Simulation summary

We ran r2SCAN on the (10-1) surface of CaAl2O4 in P21 and found that its ionization potential is 6.89 eV.